Calculated properties

With r²SCAN, we obtain for cubic Al2Hf6N (Fm-3m) a mean Bader charge (Hf) of 0.66 e, a mean Bader charge (Al) of -0.95 e and a mean Bader charge (N) of -2.07 e.
Calculations on CsAmSe2 (R-3m) with r2SCAN+rVV10 yield a mean Bader charge (Cs) of 0.77 e, a mean Bader charge (Am) of 1.66 e and a mean Bader charge (Se) of -1.21 e.
Calculations on orthorhombic GaO3V (Cmcm) with r2SCAN+U yield a mean Bader charge (Ga) of 1.90 e, a mean Bader charge (V) of 1.97 e and a mean Bader charge (O) of -1.29 e.
With r²SCAN, we obtain for orthorhombic AlBiO3 (Pcca) a mean Bader charge (Bi) of 1.96 e, a mean Bader charge (Al) of 2.57 e and a mean Bader charge (O) of -1.51 e.
With r²SCAN, we obtain for orthorhombic Al2B24C (Pnn2) a mean Bader charge (Al) of 2.31 e, a mean Bader charge (B) of -0.09 e and a mean Bader charge (C) of -2.48 e.
Calculations on orthorhombic GaLaSr (Pnma) with r²SCAN yield a mean Bader charge (Sr) of 1.19 e, a mean Bader charge (La) of 1.04 e and a mean Bader charge (Ga) of -2.23 e.
Calculations on ScRh4Si2 (Pnma) with r²SCAN yield a mean Bader charge (Sc) of 1.67 e, a mean Bader charge (Rh) of -0.84 e and a mean Bader charge (Si) of 0.85 e.
Calculations on triclinic C19H13BrO3S (P-1) with r2SCAN+rVV10 yield a mean Bader charge (C) of 0.02 e, a mean Bader charge (H) of 0.08 e, a mean Bader charge (O) of -1.31 e, a mean Bader charge (S) of 2.67 e and a mean Bader charge (Br) of -0.12 e.
With r²SCAN, we obtain for trigonal F6GaLiPb (P312) a mean Bader charge (Li) of 0.92 e, a mean Bader charge (Pb) of 1.67 e, a mean Bader charge (Ga) of 2.19 e and a mean Bader charge (F) of -0.80 e.
With r²SCAN, we obtain for tetragonal Ag4Cu (I4/mmm) a mean Bader charge (Cu) of 0.12 e and a mean Bader charge (Ag) of -0.03 e.
Calculations on cubic AuCuMgPd (F-43m) with r²SCAN yield a mean Bader charge (Mg) of 1.62 e, a mean Bader charge (Pd) of -0.72 e, a mean Bader charge (Cu) of 0.17 e and a mean Bader charge (Au) of -1.06 e.
With r²SCAN, we obtain for tetragonal BiO6PtSc (P42nm) a mean Bader charge (Bi) of 2.57 e, a mean Bader charge (Pt) of 1.76 e, a mean Bader charge (Sc) of 2.15 e and a mean Bader charge (O) of -1.08 e.